With r²SCAN+rVV10, we obtain for isolated Ru(ads) on biaxially strained Ag(111) (ε = −3%, compressive) a nearest-neighbour distance to Ag at the saddle point for the most facile hop of 2.65 Å, a perpendicular height at the transition state for the most favourable hop, referenced to the clean surface's highest atom of 2.05 Å, a q<sub>Bader</sub>(TS), lowest-barrier hop of 0.17 e and an unsigned Hirshfeld spin moment of the adatom in the transition state for the easiest hop of 2.82 μ_B.